Relaxed structures from a DFT study of O on Sb's site at the intrinsic stacking fault on (111) in InSb (F-43m)

They can include metastable forms, forms that only their symmetry keeps from distorting, and reference structures, such as a clean host or a free molecule. Many lattices were held, and may come from another functional. Learned potentials proposed many of the starting structures, and made any amorphous part.

A periodic cell with the fault and a point defect at one site (60 In, 1 O and 59 Sb atoms, charge +1), relaxed in r2SCAN:
120
Lattice="13.928 -8.0413 0 0 16.0826 0 0 0 18.9736" pbc="T T T"
In 0.418 0.242 0.012
In 4.225 0.241 0.012
In 2.321 3.539 0.012
Sb 11.61 -4.023 2.817
Sb 0.054 0.032 2.833
Sb 4.587 0.032 2.834
Sb 9.275 0.014 2.812
Sb 13.919 -0.015 2.813
Sb 2.32 3.957 2.833
Sb 6.959 4.019 2.818
Sb 11.623 4.021 2.813
Sb 4.65 8.026 2.812
Sb 9.293 8.056 2.813
Sb 2.32 12.067 2.817
Sb 6.946 12.063 2.813
In 6.946 -1.33 3.716
In 2.321 6.681 3.716
In 11.622 6.711 3.715
In 13.917 -5.355 3.822
In 9.283 -5.346 3.759
In 11.593 -1.346 3.759
In 4.652 2.687 3.823
In 9.286 2.694 3.759
In 6.976 6.696 3.759
In 0.011 10.713 3.759
In 4.631 10.713 3.759
In 2.32 14.731 3.823
Sb 9.274 -5.356 6.604
Sb 6.954 -1.335 6.573
Sb 11.596 -1.334 6.603
Sb 9.295 2.685 6.604
Sb 13.926 2.669 6.604
Sb 2.32 6.691 6.573
Sb 6.972 6.707 6.604
Sb 11.614 6.706 6.572
Sb 4.642 10.71 6.603
Sb 13.916 -5.355 6.652
Sb 4.653 2.687 6.652
Sb 2.32 14.73 6.652
In 9.275 -2.675 7.548
In 9.294 5.366 7.548
In 2.321 9.371 7.548
In 13.924 -2.66 7.552
In 2.321 1.34 7.557
In 6.982 1.333 7.552
In 11.606 1.34 7.565
In 13.912 5.348 7.552
In 4.645 5.381 7.552
In 6.963 9.382 7.565
In 11.587 9.375 7.552
In 4.658 13.39 7.552
Sb 9.286 -2.681 10.411
Sb 13.924 -2.658 10.406
Sb 2.32 1.34 10.418
Sb 6.983 1.331 10.406
Sb 11.605 1.34 10.425
Sb 13.909 5.347 10.406
Sb 4.644 5.383 10.406
Sb 9.283 5.36 10.41
Sb 2.32 9.383 10.411
Sb 6.963 9.382 10.425
Sb 11.585 9.373 10.406
Sb 4.66 13.389 10.406
In 13.905 -5.349 11.308
In 4.661 2.692 11.308
In 2.32 14.718 11.308
In 9.279 -5.358 11.38
In 6.967 -1.343 11.364
In 11.6 -1.339 11.38
In 9.288 2.683 11.38
In 2.32 6.706 11.364
In 6.967 6.703 11.379
In 11.6 6.698 11.363
In -0.001 10.716 11.38
In 4.64 10.716 11.38
Sb 13.851 -5.316 14.186
Sb 6.977 -1.348 14.218
Sb 11.615 -1.342 14.241
Sb 4.718 2.725 14.186
Sb 9.278 2.674 14.241
Sb 13.925 2.69 14.241
Sb 2.321 6.717 14.218
Sb 6.954 6.699 14.241
Sb 11.593 6.694 14.218
Sb 4.645 10.731 14.242
Sb 9.291 10.715 14.241
Sb 2.321 14.654 14.186
In 2.321 1.341 14.558
In 4.676 -2.675 15.204
In 9.295 -2.685 15.181
In 6.976 1.31 15.204
In 11.606 1.34 15.191
In 0.021 5.388 15.204
In 4.622 5.388 15.204
In 9.276 5.356 15.18
In 13.895 5.366 15.204
In 2.321 9.393 15.181
In 6.964 9.382 15.191
In 11.594 9.351 15.203
Sb 11.799 -6.697 18.037
Sb 9.257 -2.665 18.019
Sb 4.542 -2.516 18.038
Sb 6.771 1.346 18.037
Sb 11.606 1.341 18.034
Sb 0.092 5.192 18.038
Sb 4.551 5.191 18.037
Sb 9.312 5.377 18.019
Sb 2.321 9.35 18.019
Sb 6.964 9.381 18.034
Sb 0.1 13.567 18.037
O 2.322 1.34 18.64
In 6.887 -3.957 18.949
In 11.592 -4.012 18.945
In 9.19 0.035 18.949
In 6.979 4.03 18.946
In 11.684 4.086 18.95
In 0.017 7.943 18.949
In 4.625 7.942 18.949
In 9.38 8.076 18.95
In 2.321 12.045 18.945

A periodic cell with the fault and a point defect at one site (60 In, 1 O and 59 Sb atoms, charge +1), relaxed in r2SCAN:
120
Lattice="13.928 -8.0413 0 0 16.0826 0 0 0 18.9736" pbc="T T T"
In 11.616 -3.99 0.014
In 9.226 -0.026 0.003
In 11.574 3.939 0.015
In 4.59 8.004 0.003
In 9.198 8.054 0.015
In 2.353 12.055 0.014
In 13.446 7.764 0.179
Sb 4.532 0.06 2.659
Sb 2.318 3.895 2.659
Sb 11.571 -4.026 2.844
Sb 9.244 -0.011 2.839
Sb 13.903 -0.036 2.832
Sb 6.934 4.003 2.831
Sb 4.612 8.011 2.839
Sb 2.299 12.035 2.844
Sb 6.919 12.059 2.832
Sb 11.58 3.99 2.852
Sb 9.245 8.034 2.852
Sb 13.9 8.025 2.918
In 6.862 -1.313 3.687
In 2.294 6.599 3.687
In 13.913 -5.332 3.763
In 11.572 -1.349 3.796
In 4.61 2.662 3.789
In 9.244 2.666 3.793
In 13.908 2.651 3.792
In 6.93 6.673 3.793
In 11.543 6.665 3.821
In 4.617 10.697 3.796
In 9.249 10.72 3.792
In 2.338 14.716 3.763
Sb 13.924 -5.366 6.609
Sb 11.596 -1.351 6.638
Sb 6.904 -1.329 6.564
Sb 4.633 2.675 6.627
Sb 9.268 2.667 6.633
Sb 13.921 2.673 6.634
Sb 2.3 6.644 6.564
Sb 6.943 6.693 6.633
Sb 4.627 10.719 6.638
Sb 9.275 10.72 6.633
Sb 2.314 14.743 6.609
Sb 11.597 6.696 6.663
In 9.238 -2.663 7.536
In 2.312 9.333 7.536
In 11.61 -6.69 7.596
In 13.918 -2.702 7.6
In 2.313 1.336 7.563
In 6.946 1.327 7.585
In 11.597 1.334 7.573
In 9.264 5.349 7.577
In 4.622 5.352 7.585
In 6.953 9.377 7.573
In 0.011 13.4 7.596
In 4.619 13.406 7.6
Sb 9.272 -2.671 10.4
Sb 2.327 1.344 10.426
Sb 6.954 1.34 10.446
Sb 11.616 1.34 10.425
Sb 4.637 5.353 10.446
Sb 9.285 5.361 10.426
Sb 2.322 9.366 10.4
Sb 6.968 9.39 10.425
Sb 11.641 -6.68 10.465
Sb 4.614 -2.66 10.467
Sb 0.003 5.327 10.467
Sb 0.035 13.422 10.465
In 9.292 -5.349 11.366
In 6.961 -1.344 11.388
In 11.603 -1.347 11.362
In 4.625 2.671 11.411
In 9.291 2.678 11.364
In 2.316 6.702 11.389
In 6.964 6.708 11.364
In 11.609 6.703 11.362
In 0.013 10.722 11.367
In 4.634 10.723 11.362
In 2.326 -1.279 11.492
In 0.055 2.655 11.492
Sb 9.316 -5.338 14.227
Sb 6.959 -1.334 14.242
Sb 11.614 -1.332 14.222
Sb 9.329 2.691 14.219
Sb 2.324 6.694 14.242
Sb 6.995 6.734 14.219
Sb 11.606 6.701 14.221
Sb 0.035 10.737 14.227
Sb 4.653 10.725 14.222
Sb 4.678 2.701 14.287
Sb 2.345 -1.21 14.398
Sb 0.124 2.637 14.398
In 11.637 -6.703 15.144
In 0.013 13.43 15.144
In 9.29 -2.659 15.173
In 13.917 -2.681 15.183
In 11.642 1.349 15.174
In 7.018 1.358 15.158
In 4.684 5.399 15.158
In 9.289 5.364 15.178
In 2.342 9.375 15.173
In 6.988 9.408 15.174
In 4.636 13.394 15.183
In 2.49 1.438 15.619
O 2.835 1.637 17.806
Sb 9.266 -2.697 18.017
Sb 4.554 -2.508 18.016
Sb 11.601 1.252 18.021
Sb 6.93 1.376 17.991
Sb 0.105 5.198 18.016
Sb 4.655 5.314 17.991
Sb 13.916 5.265 17.997
Sb 9.303 5.371 18.023
Sb 2.298 9.374 18.017
Sb 6.885 9.421 18.021
Sb 11.517 9.419 17.997
In 4.375 0.327 18.729
In 2.47 3.626 18.729
In 6.883 -3.941 18.97
In 6.991 4.037 18.963
In 0.028 7.932 18.97

A periodic cell with the fault and a point defect at one site (60 In, 1 O and 59 Sb atoms, charge +1), relaxed in r2SCAN:
120
Lattice="13.928 -8.0413 0 0 16.0826 0 0 0 18.9736" pbc="T T T"
In 9.361 0.02 0.015
In 6.943 4.059 0.015
In 0.04 8.009 0.003
In 9.332 8.022 0.004
In 6.985 11.986 0.015
In 2.278 12.06 0.015
In 5.112 -0.271 0.177
Sb 0.097 0.067 2.659
Sb 2.311 3.902 2.658
Sb 11.624 -4.031 2.83
Sb 6.987 4.023 2.844
Sb 11.638 4.024 2.833
Sb 0.018 8.018 2.839
Sb 4.655 8.012 2.832
Sb 9.314 8.038 2.839
Sb 2.331 12.041 2.844
Sb 4.657 -0.008 2.917
Sb 9.312 0.001 2.852
Sb 6.976 12.039 2.853
In 2.337 6.606 3.687
In 11.695 6.735 3.688
In 9.313 -5.367 3.793
In 7.015 -1.369 3.821
In 11.627 -1.361 3.793
In 0.019 2.669 3.79
In 4.645 2.716 3.763
In 9.308 2.686 3.793
In 6.986 6.699 3.797
In 0.013 10.703 3.797
In 4.65 10.699 3.793
In 2.293 14.722 3.764
Sb 13.924 -5.359 6.629
Sb 2.315 -1.333 6.61
Sb 11.614 -1.342 6.633
Sb 4.633 2.682 6.609
Sb 9.282 2.685 6.635
Sb 2.329 6.651 6.563
Sb 6.962 6.697 6.638
Sb 11.653 6.718 6.564
Sb 0.003 10.725 6.638
Sb 4.636 10.722 6.635
Sb 9.29 10.716 6.634
Sb 6.961 -1.339 6.663
In 9.319 5.384 7.537
In 2.319 9.34 7.537
In 9.294 -2.685 7.578
In 2.317 1.342 7.564
In 11.605 1.342 7.573
In 6.948 1.358 7.597
In 4.64 5.346 7.6
In 0.008 5.359 7.585
In 6.962 9.382 7.573
In 11.612 9.375 7.586
In 0.012 13.412 7.6
In 4.62 13.407 7.597
Sb 11.603 -6.695 10.446
Sb 9.272 -2.673 10.427
Sb 13.92 -2.682 10.446
Sb 2.304 1.349 10.426
Sb 11.591 1.355 10.425
Sb 9.286 5.376 10.401
Sb 2.308 9.371 10.401
Sb 6.943 9.387 10.426
Sb 6.916 1.368 10.467
Sb 4.626 5.332 10.467
Sb 0.015 13.429 10.467
Sb 4.595 13.428 10.467
In 6.947 -1.332 11.364
In 11.593 -1.327 11.365
In 0.004 2.676 11.409
In 9.266 2.698 11.367
In 13.923 2.688 11.362
In 2.312 6.707 11.389
In 6.953 6.7 11.362
In 11.595 6.703 11.389
In 4.616 10.728 11.367
In 9.266 10.726 11.366
In 2.302 -1.273 11.492
In 4.574 2.661 11.494
Sb 6.952 -1.333 14.223
Sb 11.565 -1.302 14.221
Sb 9.244 2.708 14.227
Sb 13.906 2.689 14.223
Sb 2.308 6.7 14.242
Sb 6.945 6.716 14.223
Sb 11.6 6.713 14.242
Sb 4.597 10.744 14.228
Sb 9.231 10.74 14.221
Sb 13.881 -5.335 14.286
Sb 2.285 -1.205 14.397
Sb 4.505 2.643 14.399
In 4.618 -2.646 15.145
In 6.922 1.345 15.145
In 9.27 -2.671 15.179
In 13.876 -2.637 15.158
In 11.572 1.372 15.174
In 4.643 5.366 15.184
In 9.27 5.388 15.173
In 13.923 5.358 15.183
In 2.29 9.381 15.173
In 6.919 9.396 15.174
In 11.542 9.405 15.158
In 2.139 1.443 15.617
O 1.793 1.641 17.802
Sb 11.63 -6.661 17.992
Sb 9.255 -2.663 18.024
Sb 13.904 -2.722 17.992
Sb 7.042 1.386 17.998
Sb 11.674 1.386 18.021
Sb 4.526 5.203 18.017
Sb 9.292 5.352 18.017
Sb 6.957 9.299 18.022
Sb 2.333 9.379 18.018
Sb 4.642 13.311 17.998
Sb 0.077 13.58 18.016
In 0.255 0.332 18.73
In 2.16 3.628 18.729
In 11.568 -3.999 18.962
In 11.675 4.107 18.97
In 4.602 7.937 18.97

A periodic cell with the fault and a point defect at one site (60 In, 1 O and 59 Sb atoms, charge +1), relaxed in r2SCAN:
120
Lattice="13.928 -8.0413 0 0 16.0826 0 0 0 18.9736" pbc="T T T"
In 11.627 -3.995 0.015
In 4.654 -0.03 0.014
In 9.285 0 0.012
In 2.3 4.046 0.014
In 11.574 4.026 0.014
In 4.642 8.042 0.012
In 9.273 8.011 0.015
In 2.353 12.067 0.015
Sb 11.699 -4.189 2.847
Sb 6.936 -4.004 2.827
Sb 4.45 0.006 2.845
Sb 2.229 3.852 2.845
Sb 6.991 4.037 2.827
Sb 11.706 4.185 2.846
Sb -0.001 8.01 2.827
Sb 9.477 8.046 2.846
Sb 2.221 12.227 2.846
Sb 9.284 0.001 2.85
Sb 4.642 8.041 2.85
O 13.926 8.041 3.448
In 9.27 -5.352 3.751
In 11.625 -1.439 3.761
In 6.867 -1.306 3.761
In 1.903 -1.097 3.794
In 0.001 2.198 3.796
In 4.658 2.69 3.752
In 9.361 2.748 3.762
In 2.302 6.601 3.761
In 7.06 6.735 3.762
In 12.023 6.941 3.797
In 0 10.705 3.751
In 4.566 10.788 3.761
Sb 9.29 -5.364 6.6
Sb 11.598 -1.355 6.601
Sb 2.267 -1.309 6.618
Sb 6.954 -1.326 6.601
Sb -0.001 2.619 6.619
Sb 4.636 2.678 6.6
Sb 9.301 2.681 6.602
Sb 2.328 6.687 6.601
Sb 6.971 6.715 6.602
Sb 11.659 6.732 6.62
Sb -0.001 10.728 6.6
Sb 4.625 10.723 6.601
In 4.625 -2.67 7.511
In 0 5.342 7.511
In 9.301 5.371 7.511
In 11.596 -6.695 7.614
In 9.272 -2.689 7.551
In 2.331 1.346 7.613
In 11.62 1.334 7.551
In 6.962 1.355 7.551
In 4.654 5.353 7.551
In 2.307 9.376 7.551
In 6.964 9.397 7.551
In 0 13.391 7.613
Sb 4.633 -2.675 10.38
Sb 9.277 -2.676 10.406
Sb 6.97 1.344 10.407
Sb 11.605 1.332 10.407
Sb -0.001 5.351 10.38
Sb 4.649 5.366 10.406
Sb 9.293 5.366 10.38
Sb 2.32 9.373 10.406
Sb 6.955 9.386 10.407
Sb 11.595 -6.695 10.453
Sb 2.331 1.347 10.453
Sb -0.001 13.39 10.453
In 13.926 -5.354 11.364
In 9.264 -5.35 11.369
In 2.326 -1.344 11.364
In 6.954 -1.338 11.353
In 11.607 -1.349 11.353
In 4.661 2.692 11.368
In 9.29 2.686 11.353
In 13.926 2.657 11.369
In 2.317 6.692 11.353
In 6.971 6.704 11.354
In 11.599 6.697 11.363
In 4.634 10.728 11.353
Sb 9.264 -5.348 14.224
Sb 2.333 -1.346 14.217
Sb 6.969 -1.344 14.215
Sb 11.607 -1.333 14.215
Sb 0 2.695 14.217
Sb 4.663 2.693 14.224
Sb 9.279 2.678 14.215
Sb 2.32 6.708 14.215
Sb 6.958 6.698 14.215
Sb 11.595 6.695 14.217
Sb 0 10.698 14.224
Sb 4.648 10.72 14.215
In 11.597 -6.695 15.112
In 2.331 1.347 15.112
In 0 13.392 15.112
In 4.654 -2.686 15.162
In 9.295 -2.672 15.18
In 6.966 1.329 15.18
In 11.595 1.345 15.18
In 0 5.375 15.162
In 4.633 5.37 15.18
In 9.274 5.355 15.162
In 2.333 9.387 15.18
In 6.961 9.37 15.18
Sb 11.538 -6.662 17.98
Sb 4.655 -2.688 18.005
Sb 9.295 -2.679 18.03
Sb 6.96 1.331 18.03
Sb 11.6 1.348 18.03
Sb 2.388 1.379 17.98
Sb -0.001 5.377 18.005
Sb 4.632 5.362 18.03
Sb 9.271 5.354 18.004
Sb 2.327 9.39 18.03
Sb 6.967 9.373 18.03
Sb -0.001 13.325 17.98
In -0.001 0.001 18.412
In 6.973 -4.025 18.965
In 6.954 4.015 18.964
In 0 8.053 18.965

A periodic cell with the fault and a point defect at one site (60 In, 1 O and 59 Sb atoms, charge +1), relaxed in r2SCAN:
120
Lattice="13.928 -8.0413 0 0 16.0826 0 0 0 18.9736" pbc="T T T"
In 0.168 0.098 0.442
O 0.509 0.295 2.629
Sb 11.711 -4.184 2.828
Sb 9.279 -0.088 2.836
Sb 4.606 0.034 2.803
Sb 13.903 -0.008 2.825
Sb 11.593 3.926 2.805
Sb 2.332 3.973 2.803
Sb 6.98 4.031 2.83
Sb 4.563 8.081 2.836
Sb 9.196 8.078 2.806
Sb 6.944 12.046 2.825
Sb 2.232 12.235 2.828
In 2.053 -1.014 3.548
In 0.148 2.286 3.548
In 9.293 -5.331 3.794
In 6.904 -1.367 3.787
In 11.634 -1.45 3.784
In 9.252 2.6 3.799
In 4.668 2.696 3.771
In 2.268 6.663 3.787
In 6.877 6.713 3.799
In 0.029 10.715 3.794
In 4.561 10.802 3.784
In 11.129 6.426 3.963
Sb 13.925 -5.485 6.454
Sb 2.212 14.803 6.454
Sb 11.577 -1.379 6.624
Sb 6.922 -1.35 6.625
Sb 9.261 2.647 6.64
Sb 4.609 2.662 6.616
Sb 13.904 2.657 6.626
Sb 2.292 6.671 6.625
Sb 6.922 6.699 6.64
Sb 4.594 10.716 6.624
Sb 9.252 10.713 6.626
Sb 11.577 6.685 6.704
In 13.901 -2.779 7.477
In 4.543 13.43 7.477
In 11.592 -6.674 7.561
In 9.244 -2.697 7.591
In 2.289 1.322 7.59
In 6.922 1.329 7.584
In 11.594 1.31 7.586
In 4.611 5.331 7.584
In 9.219 5.324 7.604
In 2.286 9.355 7.591
In 6.93 9.387 7.587
In 0.015 13.377 7.561
Sb 9.264 -2.696 10.445
Sb 13.911 -2.73 10.361
Sb 2.307 1.333 10.44
Sb 6.944 1.334 10.436
Sb 11.613 1.332 10.441
Sb 4.627 5.348 10.436
Sb 13.922 5.362 10.418
Sb 2.296 9.372 10.445
Sb 6.959 9.392 10.441
Sb 11.603 9.377 10.418
Sb 4.591 13.414 10.361
Sb 9.273 5.354 10.453
In 13.916 -5.376 11.398
In 6.923 -1.356 11.356
In 11.609 -1.363 11.353
In 4.625 2.671 11.404
In 9.278 2.66 11.376
In 13.92 2.697 11.419
In 2.286 6.675 11.356
In 6.941 6.706 11.376
In 11.607 6.702 11.382
In 4.623 10.737 11.353
In 9.295 10.707 11.419
In 2.301 14.74 11.398
Sb 6.963 -1.352 14.216
Sb 11.619 -1.338 14.215
Sb 9.29 2.677 14.228
Sb 2.309 6.707 14.216
Sb 6.963 6.708 14.228
Sb 4.65 10.733 14.215
Sb 9.339 -5.388 14.291
Sb 2.324 -1.341 14.258
Sb 0 2.684 14.258
Sb 4.627 2.672 14.266
Sb 11.615 6.707 14.251
Sb 0.003 10.783 14.291
In 4.651 -2.682 15.191
In 9.298 -2.681 15.161
In 2.299 1.328 15.216
In 6.97 1.332 15.16
In 11.617 1.342 15.17
In 0.002 5.37 15.191
In 4.638 5.372 15.16
In 9.284 5.361 15.162
In 2.327 9.393 15.161
In 6.971 9.391 15.17
In 11.669 -6.733 15.293
In 0.003 13.474 15.292
Sb 4.64 -2.675 18.031
Sb 9.298 -2.667 18.011
Sb 7.007 1.347 18.005
Sb 11.635 1.356 18.019
Sb 0.003 5.357 18.031
Sb 4.67 5.396 18.005
Sb 9.284 5.361 18.007
Sb 2.339 9.387 18.011
Sb 6.992 9.4 18.019
Sb 2.355 1.36 18.081
Sb 11.733 -6.745 18.187
Sb 0.025 13.534 18.187
In 4.696 0.017 18.945
In 2.362 4.059 18.945
In 11.62 4.05 18.929
In 9.318 8.039 18.93
In 6.974 -4 18.955
In 11.597 -4.021 18.971
In 9.318 0.01 18.969
In 6.965 4.022 18.958
In 0.022 8.041 18.955
In 4.667 8.066 18.969
In 2.316 12.055 18.971

A periodic cell with the fault and a point defect at one site (60 In, 1 O and 59 Sb atoms, charge +1), relaxed in r2SCAN:
120
Lattice="13.928 -8.0413 0 0 16.0826 0 0 0 18.9736" pbc="T T T"
In 9.29 -0.002 0.002
In 4.647 8.04 0.002
In 0.005 -0.002 0.455
Sb 11.668 -4.15 2.82
Sb 6.947 -4.011 2.82
Sb 4.507 0.012 2.82
Sb 9.288 -0.002 2.844
Sb 2.267 3.891 2.82
Sb 6.987 4.03 2.819
Sb 11.69 4.132 2.82
Sb 0.003 8.016 2.82
Sb 4.646 8.039 2.844
Sb 9.427 8.052 2.82
Sb 2.244 12.174 2.821
O 0.004 16.078 2.831
In 1.956 -1.129 3.623
In 0.004 2.252 3.623
In 11.978 6.911 3.623
In 9.275 -5.355 3.762
In 11.631 -1.414 3.779
In 6.893 -1.324 3.778
In 4.66 2.687 3.763
In 9.341 2.733 3.779
In 2.304 6.626 3.779
In 7.041 6.717 3.779
In 0.003 10.704 3.762
In 4.594 10.774 3.779
Sb 2.235 -1.292 6.505
Sb 0.003 2.576 6.505
Sb 11.696 6.749 6.504
Sb 9.294 -5.367 6.605
Sb 11.6 -1.359 6.618
Sb 6.957 -1.327 6.618
Sb 4.639 2.675 6.606
Sb 9.307 2.677 6.618
Sb 2.333 6.683 6.618
Sb 6.975 6.715 6.619
Sb 0.002 10.726 6.606
Sb 4.626 10.72 6.619
In 4.594 -2.652 7.477
In 0.003 5.299 7.477
In 9.338 5.388 7.477
In 11.613 -6.706 7.579
In 9.274 -2.699 7.574
In 2.321 1.336 7.58
In 11.631 1.333 7.574
In 6.96 1.358 7.575
In 4.659 5.343 7.575
In 2.303 9.375 7.575
In 6.973 9.401 7.574
In 0.002 13.404 7.579
Sb 11.611 -6.704 10.431
Sb 4.612 -2.663 10.362
Sb 9.279 -2.693 10.43
Sb 2.322 1.338 10.432
Sb 11.623 1.336 10.43
Sb 6.962 1.351 10.431
Sb 0.003 5.321 10.361
Sb 4.654 5.348 10.431
Sb 9.321 5.378 10.361
Sb 2.31 9.378 10.431
Sb 6.971 9.393 10.43
Sb 0.003 13.402 10.432
In 11.62 -1.359 11.346
In 6.946 -1.344 11.347
In 9.296 2.696 11.347
In 2.312 6.683 11.347
In 6.986 6.698 11.347
In 4.636 10.738 11.347
In 9.298 -5.369 11.414
In 2.315 -1.337 11.388
In 0.002 2.669 11.388
In 4.634 2.672 11.415
In 11.617 6.704 11.388
In 0.002 10.732 11.415
Sb 6.966 -1.35 14.209
Sb 11.619 -1.339 14.209
Sb 9.282 2.685 14.209
Sb 2.316 6.703 14.209
Sb 6.97 6.691 14.209
Sb 4.653 10.727 14.209
Sb 9.33 -5.386 14.286
Sb 2.329 -1.343 14.252
Sb 0.004 2.683 14.252
Sb 4.605 2.656 14.287
Sb 11.607 6.698 14.251
Sb 0.004 10.768 14.286
In 4.656 -2.686 15.182
In 9.298 -2.679 15.161
In 6.966 1.331 15.161
In 11.605 1.344 15.16
In 0.004 5.371 15.182
In 4.639 5.363 15.161
In 9.28 5.354 15.182
In 2.331 9.387 15.161
In 6.97 9.373 15.161
In 11.666 -6.734 15.261
In 2.27 1.307 15.262
In 0.004 13.465 15.261
Sb 4.64 -2.679 18.023
Sb 9.287 -2.677 18.012
Sb 6.974 1.337 18.011
Sb 11.607 1.334 18.011
Sb 0.003 5.352 18.022
Sb 4.648 5.365 18.011
Sb 9.295 5.363 18.022
Sb 2.329 9.375 18.012
Sb 6.962 9.379 18.011
Sb 11.677 -6.741 18.155
Sb 2.261 1.301 18.156
Sb 0.004 13.476 18.155
In 6.965 -4.02 18.949
In 6.97 4.021 18.949
In 0.004 8.036 18.949
In 11.6 -4.021 18.96
In 4.655 0.006 18.961
In 2.336 4.022 18.96
In 11.614 4.009 18.959
In 9.283 8.048 18.959
In 2.322 12.05 18.961

A periodic cell with the fault and a point defect at one site (60 In, 1 O and 59 Sb atoms, charge +1), relaxed in r2SCAN:
120
Lattice="13.928 -8.0413 0 0 16.0826 0 0 0 18.9736" pbc="T T T"
In 4.647 -0.003 -0.001
In 9.282 8.038 -0.002
In 0.001 15.875 0.44
O 13.924 7.439 2.627
Sb 6.967 -4.008 2.825
Sb 11.529 -3.973 2.806
Sb 4.447 -0.022 2.829
Sb 9.21 0.038 2.836
Sb 6.958 4.034 2.825
Sb 11.651 4.023 2.802
Sb 2.397 4.067 2.806
Sb -0.001 8.01 2.832
Sb 9.477 8.02 2.828
Sb 4.716 8.079 2.836
Sb 2.274 12.066 2.803
In 12.021 6.757 3.548
In 1.901 14.801 3.547
In 6.853 -1.322 3.783
In 11.551 -1.281 3.8
In 4.664 2.646 3.795
In 9.291 2.734 3.788
In 7.072 6.719 3.784
In 2.375 6.759 3.799
In -0.001 10.681 3.771
In 9.263 10.688 3.794
In 4.635 10.775 3.788
In -0.001 3.221 3.962
Sb 11.71 6.753 6.454
Sb 2.213 14.794 6.452
Sb 9.275 -5.341 6.627
Sb 6.944 -1.308 6.623
Sb 11.588 -1.316 6.64
Sb 4.65 2.701 6.627
Sb 9.296 2.708 6.626
Sb 13.926 2.706 6.616
Sb 2.338 6.726 6.64
Sb 6.982 6.734 6.624
Sb 4.63 10.75 6.625
Sb 13.926 -5.341 6.703
In 4.569 -2.62 7.476
In 9.356 5.421 7.478
In 9.264 -2.666 7.587
In 2.351 1.327 7.56
In 6.968 1.371 7.592
In 11.617 1.37 7.584
In 0 5.423 7.604
In 4.662 5.376 7.587
In 13.926 5.387 7.589
In 2.309 9.412 7.584
In 6.958 9.413 7.592
In 11.575 9.369 7.561
Sb 4.606 -2.654 10.361
Sb 9.274 -2.695 10.441
Sb 2.318 1.332 10.418
Sb 11.61 1.346 10.436
Sb 6.96 1.353 10.445
Sb 4.652 5.347 10.441
Sb 9.32 5.387 10.362
Sb 2.316 9.389 10.436
Sb 6.967 9.395 10.445
Sb 11.609 9.373 10.419
Sb -0.001 13.404 10.439
Sb -0.001 5.362 10.453
In 2.312 -1.336 11.397
In 6.94 -1.345 11.354
In 11.591 -1.337 11.377
In -0.001 2.666 11.382
In 4.623 2.665 11.42
In 9.29 2.709 11.356
In 13.926 2.686 11.404
In 2.335 6.705 11.377
In 6.985 6.696 11.354
In 11.613 6.706 11.398
In 9.302 10.706 11.42
In 4.636 10.751 11.356
Sb 6.96 -1.364 14.215
Sb 11.602 -1.355 14.228
Sb 9.275 2.676 14.217
Sb 2.327 6.687 14.228
Sb 6.969 6.677 14.215
Sb 4.653 10.718 14.217
Sb 4.592 2.636 14.292
Sb 0.001 2.659 14.252
Sb 11.604 6.688 14.258
Sb 0 10.728 14.266
Sb 9.337 10.677 14.292
Sb 2.325 14.729 14.257
In 9.283 -2.702 15.171
In 6.958 1.319 15.161
In 11.597 1.328 15.16
In 4.647 5.34 15.171
In 9.28 5.344 15.191
In 0.001 5.351 15.163
In 2.333 9.37 15.16
In 6.972 9.36 15.161
In 0.001 13.418 15.216
In 4.65 13.385 15.191
In 2.262 1.291 15.293
In 11.668 9.333 15.293
Sb 9.284 -2.726 18.02
Sb 6.969 1.31 18.011
Sb 11.591 1.286 18.005
Sb -0.001 5.349 18.008
Sb 4.643 5.316 18.019
Sb 9.29 5.349 18.032
Sb 2.337 9.328 18.005
Sb 6.959 9.351 18.011
Sb 4.636 13.39 18.031
Sb -0.001 13.35 18.08
Sb 2.221 1.241 18.187
Sb 11.708 9.282 18.188
In 11.624 -4.059 18.931
In 2.303 3.982 18.93
In 11.594 3.954 18.945
In 2.333 11.996 18.945
In 9.277 -0.045 18.969
In 6.976 3.99 18.955
In 0 8.027 18.96
In 4.651 7.997 18.968
In 6.951 12.032 18.955
